Relaxed structures from a DFT study of one added water molecule (whole or as two hydroxyls) in amorphous In-Ga-Zn oxide (In:Ga:Zn = 1:2:1)

They can include metastable forms and reference structures, such as a clean host or a free molecule. Learned potentials proposed many of the starting structures, and made any amorphous part.

A periodic cell (Ga36H2In18O100Zn18), relaxed in r2SCAN:
174
Lattice="13.0268 0 0 0 13.0268 0 0 0 13.0268" pbc="T T T"
Ga 3.402 8.272 0.074
O 8.477 12.992 0.082
O 12.787 3.835 0.195
Ga 10.409 8.106 0.352
O 3.374 12.574 0.392
Ga 1.379 2.97 0.466
O 8.104 5.496 0.537
O 6.96 2.59 0.576
Ga 8.575 1.634 0.683
O 12.381 8.508 0.668
O 4.76 9.325 0.66
Ga 12 10.375 0.746
O 10.212 9.958 0.774
Ga 11.239 3.141 0.98
Zn 8.781 11.293 0.973
O 0.372 11.634 1.043
Ga 1.427 6.034 1.141
Ga 13.021 0.492 1.267
O 2.248 4.399 1.425
O 1.521 1.526 1.546
O 4.249 2.483 1.503
O 2.911 7.124 1.507
O 7.358 9.969 1.644
O 11.62 1.601 1.894
Ga 9.135 5.635 2.02
O 9.694 7.437 2.027
H 3.384 10.928 2.041
O 10.576 4.489 2.136
In 3.405 0.52 2.234
Ga 3.749 4.059 2.439
O 5.496 4.637 2.432
O 0.172 6.242 2.416
Zn 5.673 9.056 2.37
O 8.486 1.788 2.533
In 6.345 2.32 2.599
Ga 8.391 8.689 2.605
O 9.69 12.056 2.63
O 6.916 7.574 2.682
Zn 12.641 8.12 2.743
O 5.519 0.326 2.814
O 11.996 10.082 2.773
O 3.009 11.382 2.813
In 0.84 11.029 3.127
Ga 2.718 7.819 3.196
Ga 6.449 5.933 3.312
O 1.322 8.975 3.265
O 0.262 0.005 3.497
O 4.219 8.753 3.53
Ga 9.172 0.483 3.622
O 8.171 5.235 3.634
In 11.828 5.217 3.634
Ga 10.502 10.742 3.582
Zn 12.067 1.55 3.767
O 9.188 9.509 4.062
O 3.193 3.908 4.226
O 3.099 0.904 4.27
O 12.538 3.378 4.289
Ga 5.978 12.534 4.385
O 6.045 2.685 4.63
O 2.378 6.717 4.628
O 12.082 7.102 4.601
O 7.727 0.118 4.715
In 3.456 10.236 4.718
O 10.593 0.771 4.757
O 5.542 6.33 4.82
O 5.471 10.836 4.821
Zn 1.371 3.719 4.939
Zn 4.207 2.239 5.107
Zn 3.818 5.499 5.173
O 1.635 11.114 5.157
O 11.09 11.062 5.335
In 1.44 0.229 5.352
Ga 8.608 4.604 5.381
O 10.451 4.99 5.486
Ga 0.743 6.962 5.494
O 8.583 2.82 5.688
Ga 7.134 1.613 5.774
O 5.541 0.399 5.994
O 1.079 2.185 6.085
Zn 11.766 3.48 6.135
O 0.632 5.194 6.115
Zn 10.868 6.843 6.134
In 9.558 9.999 6.254
Ga 11.161 12.92 6.302
Ga 6.122 6.454 6.55
O 0.635 8.432 6.528
O 3.727 9.097 6.495
In 5.93 9.875 6.656
In 0.207 10.452 6.657
O 12.921 12.548 6.741
O 7.586 5.372 6.777
O 9.455 8.034 6.755
O 7.755 10.864 6.83
O 11.191 1.711 7.141
O 4.002 2.38 7.098
O 4.412 5.741 7.068
O 2.662 0.158 7.404
Zn 9.325 2.288 7.431
Zn 3.248 7.307 7.359
Ga 4.488 0.542 7.471
O 7.763 1.079 7.529
O 6.313 8.017 7.469
Ga 2.139 2.085 7.577
O 10.04 12.09 7.617
Ga 8.194 12.354 7.872
O 12.258 3.92 8.04
O 11.734 9.7 7.964
Ga 0.806 4.996 8.071
O 11.416 6.771 8.12
O 1.603 6.666 8.185
Ga 3.311 9.846 8.221
O 4.876 10.819 8.206
O 2.213 3.784 8.312
Zn 4.253 4.165 8.284
O 1.667 10.566 8.289
Zn 12.989 8.087 8.439
Ga 9.865 7.812 8.548
Ga 12.273 2.117 8.622
O 9.256 3.684 8.724
Zn 10.753 5.041 8.855
O 0.948 1.533 8.987
O 5.987 3.547 8.952
In 7.526 4.961 8.998
O 5.162 0.317 9.114
O 3.661 8.254 9.127
In 1.514 12.476 9.149
In 10.935 11.028 9.33
Zn 5.642 8.047 9.405
O 9.007 6.466 9.462
O 9.575 9.351 9.54
O 7.771 11.908 9.581
Zn 5.873 11.447 9.708
In 6.328 1.779 9.908
O 6.212 6.307 10.049
O 12.676 12.084 9.986
O 11.292 1.774 10.115
O 0.715 5.05 10.132
O 3.562 5.079 10.051
Zn 2.123 3.71 10.344
In 2.218 6.826 10.254
O 0.494 8.046 10.342
O 6.527 9.256 10.617
In 9.602 2.874 10.748
O 8.131 1.365 10.776
O 10.769 4.657 10.777
Ga 8.366 9.293 10.917
O 2.574 12.235 10.916
O 10.288 12.248 10.931
Ga 11.808 0.289 11.109
Ga 4.872 5.735 11.123
O 7.954 4.306 11.162
H 12.721 10.898 11.23
Ga 8.478 12.55 11.256
O 4.899 1.578 11.553
In 9.206 6.027 11.585
O 5.506 11.81 11.558
In 12.459 5.383 11.738
O 3.813 7.146 11.732
Ga 4.086 12.932 11.744
O 12.414 10.204 11.861
O 8.17 10.776 12.014
O 2.532 2.982 12.063
O 8.926 8.035 12.135
Ga 0.438 8.547 12.109
O 5.261 4.462 12.423
O 12.745 0.832 12.509
O 1.032 6.603 12.478
In 6.231 10.194 12.588
Ga 4.3 2.867 12.668
O 10.945 6.459 12.699
O 2.015 9.41 12.665
Zn 1.966 11.403 12.652
Ga 7.073 4.212 12.798
O 9.844 2.709 12.9

A periodic cell (Ga36H2In18O100Zn18), relaxed in HSE06:
174
Lattice="13.0268 0 0 0 13.0268 0 0 0 13.0268" pbc="T T T"
Ga 3.404 8.251 0.067
O 8.486 12.996 0.054
O 12.79 3.827 0.201
Ga 10.423 8.103 0.347
O 3.37 12.556 0.429
Ga 1.39 2.985 0.485
O 8.119 5.492 0.538
O 6.963 2.598 0.578
O 4.782 9.283 0.617
Ga 8.572 1.631 0.667
O 12.381 8.509 0.673
O 10.222 9.956 0.774
Ga 12.005 10.373 0.757
Zn 8.778 11.289 0.945
Ga 11.239 3.142 0.983
O 0.351 11.651 1.068
Ga 13.013 0.502 1.207
Ga 1.427 6.035 1.159
O 2.249 4.402 1.449
O 1.512 1.514 1.527
O 4.246 2.483 1.514
O 2.903 7.132 1.515
O 7.351 9.954 1.6
O 11.637 1.598 1.88
Ga 9.142 5.632 2.02
O 9.685 7.434 2.007
O 10.587 4.494 2.143
H 3.352 10.954 2.065
In 3.386 0.521 2.253
Zn 5.656 9.035 2.335
O 5.486 4.654 2.422
O 0.168 6.24 2.427
O 8.472 1.766 2.515
Ga 3.756 4.058 2.453
In 6.342 2.283 2.584
Ga 8.371 8.675 2.554
O 9.664 12.052 2.614
O 6.901 7.566 2.662
O 5.497 0.315 2.815
Zn 12.648 8.124 2.752
O 11.991 10.092 2.785
O 2.982 11.397 2.839
Ga 2.708 7.847 3.192
In 0.821 11.048 3.157
Ga 6.449 5.93 3.305
O 1.314 8.999 3.254
O 4.203 8.788 3.517
O 0.277 0.005 3.556
Ga 9.162 0.473 3.612
In 11.838 5.212 3.641
O 8.175 5.251 3.634
Ga 10.476 10.737 3.554
Zn 12.073 1.538 3.756
O 9.155 9.498 4.013
O 3.198 3.919 4.231
O 3.09 0.91 4.278
O 12.538 3.38 4.291
Ga 5.956 12.547 4.395
O 6.047 2.668 4.597
O 2.382 6.741 4.619
O 12.101 7.084 4.614
O 7.709 0.121 4.693
O 10.581 0.772 4.741
In 3.455 10.241 4.733
O 5.556 6.332 4.817
O 5.448 10.858 4.855
Zn 1.372 3.709 4.951
Zn 4.209 2.247 5.105
Zn 3.82 5.524 5.161
O 1.646 11.106 5.18
O 10.98 11.067 5.321
In 1.443 0.221 5.37
Ga 8.607 4.619 5.382
O 10.449 4.993 5.481
Ga 0.758 6.96 5.504
O 8.567 2.842 5.691
Ga 7.141 1.616 5.755
O 5.532 0.426 5.994
O 1.086 2.173 6.089
Zn 11.749 3.468 6.128
O 0.668 5.197 6.125
Zn 10.883 6.838 6.142
In 9.456 9.97 6.156
Ga 11.142 12.89 6.274
Ga 6.122 6.461 6.547
O 0.664 8.426 6.54
O 3.73 9.115 6.512
In 5.91 9.89 6.672
In 0.265 10.443 6.714
O 12.898 12.514 6.703
O 7.583 5.382 6.78
O 9.477 8.048 6.751
O 7.736 10.87 6.824
O 11.186 1.711 7.12
O 3.991 2.399 7.095
O 4.415 5.751 7.06
O 2.67 0.175 7.436
Zn 9.317 2.288 7.429
Zn 3.251 7.311 7.381
O 6.312 8.031 7.447
Ga 4.491 0.582 7.475
O 7.778 1.065 7.49
Ga 2.129 2.081 7.585
O 10.045 12.105 7.627
Ga 8.207 12.354 7.866
O 12.263 3.919 8.034
O 11.812 9.696 8.008
Ga 0.817 4.983 8.075
O 11.408 6.772 8.125
O 1.606 6.653 8.205
Ga 3.332 9.845 8.245
O 4.89 10.812 8.233
O 2.208 3.764 8.339
Zn 4.257 4.171 8.28
O 1.71 10.598 8.319
Ga 9.866 7.816 8.544
Zn 12.993 8.072 8.461
Ga 12.257 2.112 8.602
O 9.255 3.685 8.729
Zn 10.76 5.037 8.863
O 0.922 1.516 8.974
O 5.995 3.547 8.973
In 7.535 4.957 9.001
O 5.176 0.356 9.109
O 3.673 8.252 9.137
In 1.527 12.489 9.189
In 10.943 11.03 9.29
Zn 5.663 8.044 9.399
O 9.01 6.468 9.461
O 9.589 9.355 9.528
O 7.762 11.928 9.572
Zn 5.865 11.51 9.71
In 6.314 1.8 9.949
O 3.562 5.073 10.048
O 6.202 6.289 10.027
O 12.68 12.069 9.981
O 11.271 1.769 10.089
O 0.713 5.048 10.149
In 2.217 6.811 10.259
Zn 2.123 3.718 10.364
O 0.518 8.034 10.365
O 6.56 9.214 10.635
In 9.604 2.88 10.748
O 8.129 1.378 10.767
O 10.777 4.654 10.784
Ga 8.393 9.294 10.912
O 10.29 12.237 10.892
O 2.569 12.259 10.951
Ga 11.798 0.283 11.07
Ga 4.874 5.725 11.112
O 7.971 4.32 11.17
H 12.712 10.892 11.229
Ga 8.492 12.553 11.234
O 4.897 1.563 11.586
In 9.224 6.03 11.578
O 5.478 11.781 11.567
O 3.797 7.114 11.733
In 12.463 5.373 11.751
Ga 4.084 12.92 11.791
O 12.451 10.209 11.886
O 8.171 10.78 11.993
O 2.543 2.995 12.086
O 8.963 8.034 12.117
Ga 0.45 8.54 12.124
O 5.275 4.452 12.407
O 12.724 0.83 12.468
O 1.021 6.592 12.501
In 6.241 10.168 12.558
Ga 4.307 2.87 12.684
O 10.957 6.46 12.685
O 2.024 9.398 12.678
Zn 1.965 11.387 12.669
Ga 7.083 4.219 12.8
O 9.846 2.709 12.902

A periodic cell (Ga36H2In18O100Zn18), relaxed in r2SCAN:
174
Lattice="13.0268 0 0 0 13.0268 0 0 0 13.0268" pbc="T T T"
H 5.466 0.118 0.065
O 12.863 3.812 0.138
O 8.51 12.95 0.141
Ga 1.432 2.867 0.32
Ga 10.361 8.113 0.342
O 4.962 9.047 0.513
O 7.021 2.542 0.637
O 8.087 5.449 0.556
O 10.223 9.997 0.56
Ga 12.017 10.36 0.635
Ga 8.644 1.603 0.736
O 12.371 8.484 0.651
O 5.443 12.381 0.722
O 0.374 11.626 0.901
Ga 11.317 3.151 0.957
Ga 1.485 5.95 1.138
Zn 8.82 11.273 1.057
Ga 0.041 0.459 1.219
O 1.698 1.347 1.323
O 2.3 4.29 1.342
O 4.285 2.346 1.54
O 2.959 7.078 1.464
H 5.729 12.713 1.647
O 7.397 10.005 1.742
O 11.728 1.63 1.879
Ga 9.157 5.636 2
O 9.701 7.452 2.03
O 10.631 4.524 2.083
Zn 5.687 8.964 2.305
In 3.388 0.497 2.429
Ga 3.77 3.965 2.4
O 5.536 4.535 2.407
O 0.252 6.205 2.43
O 8.542 1.742 2.594
In 6.431 2.391 2.675
O 6.963 7.541 2.727
Zn 12.685 8.117 2.674
Ga 8.404 8.697 2.693
O 12.033 10.112 2.675
O 3.004 11.514 2.711
O 9.728 12.006 2.719
O 5.613 0.372 2.964
In 0.947 11.036 2.968
Ga 2.76 7.824 3.141
O 1.357 8.967 3.183
Ga 6.476 5.875 3.268
O 0.34 0.037 3.387
O 4.255 8.756 3.506
O 8.192 5.162 3.605
In 11.843 5.235 3.622
Ga 10.609 10.693 3.643
Ga 9.236 0.451 3.698
Zn 12.119 1.538 3.755
O 9.256 9.497 4.126
O 3.197 3.882 4.188
O 12.533 3.383 4.268
O 3.155 0.933 4.42
O 12.067 7.134 4.547
In 3.471 10.365 4.518
Ga 6.089 12.532 4.517
O 2.397 6.741 4.595
O 6.08 2.689 4.714
O 5.523 6.23 4.748
O 10.694 0.728 4.78
O 5.521 10.84 4.762
O 7.819 0.137 4.851
Zn 1.371 3.709 4.911
O 1.587 11.081 5.106
Zn 4.242 2.295 5.197
Zn 3.777 5.486 5.155
In 1.424 0.178 5.32
Ga 8.647 4.601 5.376
Ga 0.743 6.983 5.412
O 11.25 10.958 5.38
O 10.47 5.029 5.48
O 8.64 2.812 5.716
Ga 7.162 1.653 5.857
O 1.066 2.16 6.036
O 5.647 0.342 6.147
Zn 11.81 3.508 6.12
O 0.624 5.216 6.051
Zn 10.874 6.912 6.124
O 3.721 9.199 6.409
In 9.598 10.106 6.373
Ga 11.207 12.939 6.381
Ga 6.114 6.404 6.466
O 0.596 8.406 6.498
In 5.87 9.865 6.591
In 0.152 10.417 6.62
O 7.596 5.359 6.745
O 9.518 8.13 6.837
O 12.968 12.549 6.792
O 7.689 10.821 6.943
O 4.415 5.724 7.038
O 4.049 2.279 7.144
O 11.238 1.715 7.175
O 2.611 0.122 7.33
Zn 3.287 7.361 7.3
O 6.264 7.988 7.333
Zn 9.409 2.317 7.444
Ga 4.436 0.3 7.511
Ga 2.18 2.105 7.496
O 9.968 12.059 7.462
O 7.769 1.14 7.644
Ga 8.207 12.346 7.872
O 12.276 3.948 8.011
Ga 0.835 5.015 8.002
O 4.807 11.106 8.049
O 2.254 3.835 8.137
O 11.427 6.756 8.107
O 11.829 9.683 8.141
Ga 3.315 9.93 8.132
Zn 4.328 4.09 8.246
O 1.651 6.679 8.158
O 1.64 10.553 8.292
Zn 0.002 8.041 8.415
Ga 9.931 7.846 8.617
Ga 12.314 2.166 8.651
O 9.277 3.692 8.737
Zn 10.764 5.054 8.839
O 6.085 3.437 8.902
O 1.029 1.658 8.983
In 7.542 4.941 8.979
O 3.708 8.336 9.039
In 1.362 12.523 8.955
O 4.802 0.568 9.295
Zn 5.642 7.899 9.282
O 8.996 6.484 9.456
In 6.628 1.562 9.566
Zn 6.038 10.964 9.629
O 7.526 12.261 9.585
O 9.752 9.27 9.807
O 12.571 12.327 9.796
O 3.588 4.951 9.982
O 6.185 6.215 10.032
In 11.416 10.607 9.963
O 11.295 1.844 10.122
O 0.764 4.979 10.091
O 6.704 9.222 10.131
Zn 2.13 3.586 10.214
In 2.23 6.739 10.216
O 0.424 7.874 10.35
In 9.631 2.921 10.79
O 10.785 4.689 10.764
O 8.196 1.396 10.883
O 2.343 12.398 10.871
Ga 4.106 12.885 10.921
Ga 8.311 9.243 10.983
O 10.326 12.175 11.04
Ga 11.774 0.338 11.095
Ga 4.861 5.581 11.104
O 7.978 4.314 11.171
O 4.989 11.323 11.206
Ga 8.54 12.564 11.289
In 9.176 6.052 11.572
In 12.484 5.393 11.686
O 3.791 7.007 11.67
O 12.617 10.228 11.758
O 5.012 1.141 11.903
O 2.624 2.848 11.945
O 7.957 10.817 11.932
Zn 1.403 11.177 12.043
Ga 0.435 8.436 12.107
O 8.768 8.004 12.243
O 5.275 4.271 12.373
O 12.741 0.901 12.48
O 1.042 6.533 12.494
O 2.049 9.312 12.526
O 10.94 6.524 12.609
Ga 4.348 2.644 12.652
Ga 7.094 4.138 12.794
In 6.081 10.553 12.788
O 9.885 2.694 12.934
Ga 3.447 8.215 13.013

A periodic cell (Ga36H2In18O100Zn18), relaxed in HSE06:
174
Lattice="13.0268 0 0 0 13.0268 0 0 0 13.0268" pbc="T T T"
H 5.427 0.097 0.081
O 8.532 12.945 0.115
O 12.857 3.81 0.152
Ga 10.36 8.114 0.333
Ga 1.444 2.908 0.359
O 4.974 9.041 0.491
O 10.235 9.993 0.548
O 7.016 2.545 0.638
O 8.1 5.436 0.559
Ga 12.025 10.353 0.642
Ga 8.629 1.592 0.722
O 12.372 8.483 0.659
O 5.475 12.357 0.729
O 0.348 11.651 0.915
Ga 11.308 3.144 0.959
Zn 8.825 11.266 1.044
Ga 0.023 0.475 1.129
Ga 1.486 5.97 1.158
O 1.67 1.357 1.317
O 2.298 4.314 1.379
O 2.954 7.101 1.472
O 4.258 2.356 1.558
O 7.402 9.991 1.729
H 5.704 12.696 1.657
O 11.741 1.616 1.86
Ga 9.16 5.633 2.003
O 9.694 7.449 2.014
O 10.64 4.529 2.084
Zn 5.681 8.943 2.287
Ga 3.777 3.974 2.42
O 5.539 4.533 2.408
O 0.25 6.212 2.441
In 3.337 0.521 2.464
O 8.518 1.714 2.577
In 6.416 2.364 2.662
O 6.959 7.531 2.72
Zn 12.694 8.128 2.682
Ga 8.397 8.686 2.678
O 12.034 10.126 2.674
O 2.975 11.544 2.727
O 9.706 11.988 2.723
O 5.571 0.374 2.962
In 0.928 11.071 2.99
Ga 2.749 7.857 3.142
O 1.354 9.002 3.173
Ga 6.483 5.866 3.266
O 0.371 0.05 3.465
O 4.243 8.789 3.493
O 8.201 5.175 3.61
In 11.852 5.23 3.621
Ga 10.602 10.683 3.637
Ga 9.218 0.435 3.689
Zn 12.127 1.522 3.74
O 9.251 9.483 4.11
O 3.204 3.895 4.2
O 12.536 3.385 4.26
O 3.15 0.942 4.448
In 3.458 10.377 4.52
Ga 6.05 12.557 4.523
O 2.392 6.764 4.586
O 12.077 7.111 4.556
O 6.08 2.676 4.691
O 5.535 6.229 4.743
O 7.79 0.143 4.831
O 10.682 0.715 4.758
O 5.485 10.872 4.789
Zn 1.372 3.697 4.916
Zn 3.776 5.517 5.142
O 1.593 11.076 5.127
Zn 4.244 2.308 5.208
In 1.43 0.17 5.354
Ga 8.651 4.611 5.38
Ga 0.747 6.976 5.423
O 11.233 10.935 5.373
O 10.471 5.028 5.478
O 8.626 2.828 5.723
Ga 7.167 1.658 5.84
O 1.071 2.158 6.048
Zn 11.813 3.511 6.113
O 0.652 5.211 6.062
Zn 10.882 6.909 6.134
O 5.639 0.371 6.158
In 9.563 10.101 6.327
O 3.719 9.205 6.411
Ga 11.203 12.926 6.354
Ga 6.117 6.406 6.459
O 0.584 8.401 6.498
In 5.853 9.876 6.591
In 0.158 10.409 6.641
O 7.6 5.37 6.746
O 9.544 8.15 6.848
O 12.953 12.53 6.783
O 7.678 10.821 6.914
O 4.419 5.728 7.027
O 11.233 1.716 7.145
O 4.033 2.298 7.156
Zn 3.298 7.366 7.309
O 6.253 7.997 7.306
O 2.619 0.136 7.359
Zn 9.408 2.32 7.442
O 9.956 12.048 7.417
Ga 4.435 0.357 7.524
Ga 2.162 2.105 7.516
O 7.777 1.129 7.625
Ga 8.211 12.333 7.853
O 12.28 3.947 8.013
Ga 0.843 5.008 8.012
O 11.428 6.751 8.118
Ga 3.328 9.93 8.136
O 4.823 11.082 8.067
O 2.244 3.817 8.189
Zn 4.332 4.101 8.249
O 1.657 6.671 8.16
O 11.869 9.676 8.176
O 1.661 10.566 8.285
Zn 0.01 8.031 8.427
Ga 12.297 2.158 8.626
Ga 9.944 7.845 8.623
O 9.274 3.688 8.746
O 6.107 3.439 8.89
Zn 10.771 5.048 8.859
O 0.992 1.627 8.965
In 7.553 4.942 8.983
O 3.716 8.333 9.041
In 1.363 12.514 8.963
O 4.842 0.575 9.306
Zn 5.663 7.897 9.266
In 6.668 1.569 9.518
O 9.012 6.473 9.458
Zn 6.058 10.959 9.636
O 7.548 12.254 9.566
O 9.776 9.248 9.829
O 12.584 12.291 9.803
O 3.599 4.971 9.979
O 6.187 6.206 10.024
In 11.434 10.58 9.983
O 11.251 1.818 10.071
O 0.763 5.004 10.108
O 6.735 9.213 10.104
In 2.244 6.752 10.207
Zn 2.139 3.63 10.25
O 0.47 7.89 10.364
In 9.63 2.918 10.795
O 10.796 4.669 10.784
O 8.193 1.394 10.865
O 2.362 12.381 10.856
Ga 4.122 12.876 10.92
Ga 11.752 0.327 11.045
Ga 8.321 9.235 10.983
O 10.32 12.155 11.006
Ga 4.868 5.586 11.107
O 7.992 4.321 11.179
O 5.009 11.324 11.211
Ga 8.543 12.555 11.269
In 9.187 6.05 11.567
In 12.489 5.384 11.701
O 3.784 6.996 11.677
O 12.629 10.218 11.772
O 7.949 10.81 11.921
O 4.954 1.113 11.966
O 2.623 2.89 11.979
Zn 1.418 11.151 12.021
Ga 0.445 8.424 12.124
O 8.767 7.992 12.239
O 12.704 0.914 12.421
O 5.283 4.264 12.363
O 1.028 6.528 12.517
O 2.055 9.306 12.537
O 10.952 6.552 12.565
Ga 4.344 2.647 12.671
Ga 7.1 4.139 12.793
In 6.087 10.553 12.79
O 9.877 2.686 12.94
Ga 3.453 8.213 13.012
